We ran MACE-MPA-0 (machine-learned potential) on Pb6CdSe7 (space group I4/mmm) (+0.5% equibiaxial strain in (110)) and found that its average volume per atom is 29.6 Å3/atom.

We ran LDA on Sn2O3 (space group C2/m) (-1% equibiaxial strain in (001)) and found that its average volume per atom is 14.5 Å3/atom.